formula, space group, system, method, remark, result
intermetallic Sc2PdZn6, No. 12, "(100) surface, 9.0 Å thick layer", DFT (r2SCAN), -, electronic density of states near the Fermi level (within about 0.2 eV) 0.539 states/eV per atom
Ca3IrIn3Ge2 (calcium iridium indium germanide), No. 189, "(10-10) surface, 19.0 Å thick layer", r2SCAN+SOC, -, electronic density of states near the Fermi level (within about 0.2 eV) 0.578 states/eV per atom
intermetallic Ti2CrZn, No. 123, -, DFT (r2SCAN), -, electronic density of states near the Fermi level (within about 0.2 eV) 0.917 states/eV per atom; mean Fermi speed 2.829 10⁵ m/s
Ti2RuB2 (titanium ruthenium boride), No. 127, -, DFT (r2SCAN), -, electronic density of states near the Fermi level (within about 0.2 eV) 0.191 states/eV per atom
intermetallic Sc5IrNi4, No. 123, -, hybrid DFT (HSE06), -, electronic density of states near the Fermi level (within about 0.2 eV) 0.459 states/eV per atom
Nb4CrN5 (niobium chromium nitride), No. 87, -, hybrid DFT (HSE06), -, electronic density of states near the Fermi level (within about 0.2 eV) 0.314 states/eV per atom; spin polarization ratio near the Fermi energy 14.48 %; maximum site-projected spin moment 2.561 Bohr magnetons
intermetallic MgSc3In, No. 63, -, DFT (PBEsol), -, electronic density of states near the Fermi level (within about 0.2 eV) 1.215 states/eV per atom
Sc2Au3Ag, -, "(110) film, about 12 Å thick, with Li for the outermost Ag", hybrid DFT (HSE06), -, electronic density of states near the Fermi level (within about 0.2 eV) 0.452 states/eV per atom
Cu3Zn, Pm-3m, "(111) surface, 6.3 Å film", DFT (r2SCAN), "doubtful: the k-mesh, or the interpolation on it, may be too coarse", electronic density of states near the Fermi level (within about 0.2 eV) 0.368 states/eV per atom
intermetallic La4ZnAl2, No. 166, "(10-11) surface, 4.5 Å thick layer", DFT (r2SCAN), -, electronic density of states near the Fermi level (within about 0.2 eV) 1.354 states/eV per atom
intermetallic Mg4Rh2Ag3, No. 164, "(0001) surface, 8.4 Å thick layer", mBEEF, -, electronic density of states near the Fermi level (within about 0.2 eV) 0.358 states/eV per atom
alpha′-Ag3In, Pm-3m, "(111) surface, 9.6 Å film", DFT (PBEsol), "doubtful: the k-mesh, or the interpolation on it, may be too coarse", electronic density of states near the Fermi level (within about 0.2 eV) 0.410 states/eV per atom
intermetallic BaZn, No. 221, "(110) surface, 22.6 Å thick layer", vdW-DF-cx, -, electronic density of states near the Fermi level (within about 0.2 eV) 0.753 states/eV per atom
Ir2Ba2BGe2, No. 12, "(010) surface, 4.3 Å thick layer", hybrid DFT (HSE06), doubtful, electronic density of states near the Fermi level (within about 0.2 eV) 0.206 states/eV per atom
intermetallic TaPt8, No. 139, "(110) surface, 17.7 Å thick layer", DFT (r2SCAN), -, electronic density of states near the Fermi level (within about 0.2 eV) 0.905 states/eV per atom
intermetallic Y6PdCu5, No. 65, "(010) surface, 21.8 Å thick layer", DFT (r2SCAN), -, electronic density of states near the Fermi level (within about 0.2 eV) 0.685 states/eV per atom
PtAl4Ge (platinum aluminum germanide), No. 123, "(101) surface, 10.3 Å thick layer", DFT-LDA, -, electronic density of states near the Fermi level (within about 0.2 eV) 0.210 states/eV per atom
Ta2NbWC3 (tantalum niobium tungsten carbide), No. 160, "(11-20) surface, 6.2 Å thick layer", DFT (r2SCAN), -, electronic density of states near the Fermi level (within about 0.2 eV) 0.551 states/eV per atom
intermetallic Ca3Mg2Al7, -, "(100)-oriented slab, film thickness ~14 Å, plane indexed on the ordered lattice, Ga replacing the outermost Al atoms", hybrid DFT (HSE06), doubtful: a label or description may not fit the structure that was computed, electronic density of states near the Fermi level (within about 0.2 eV) 0.362 states/eV per atom
intermetallic Sc4Pt2Ag, No. 166, "(10-11) surface, 3.9 Å thick layer", DFT (r2SCAN), -, electronic density of states near the Fermi level (within about 0.2 eV) 0.833 states/eV per atom
CaMgAu4In2, R-3m, "(11-20) surface, 4.8 Å film", DFT (r2SCAN), doubtful, electronic density of states near the Fermi level (within about 0.2 eV) 0.311 states/eV per atom
intermetallic TaNbW2, No. 123, "(110) surface, 9.1 Å thick layer", HSEsol+SOC, -, electronic density of states near the Fermi level (within about 0.2 eV) 0.668 states/eV per atom
intermetallic Cu2Sn3, -, "(0001)-oriented slab, thickness: approx. 8 Å", DFT (PBEsol), -, electronic density of states near the Fermi level (within about 0.2 eV) 0.625 states/eV per atom
intermetallic Pd2Au6Al, -, "(100)-oriented slab, film thickness ~14 Å, plane indexed on the ordered lattice, Cu replacing the outermost Au atoms", AM05, -, electronic density of states near the Fermi level (within about 0.2 eV) 0.328 states/eV per atom